## Ru2Al3Ga [C2, #5]
AM05 results
remark: doubtful: the gap is so narrow that the bands may be crossed or inverted
calculated minimum direct energy gap: 1.115 eV

## Be4CdSnS6 [P2/m, #10]
GGA-PBEsol results
remark: without LO-TO splitting
top zone-centre optical mode: 493 cm^-1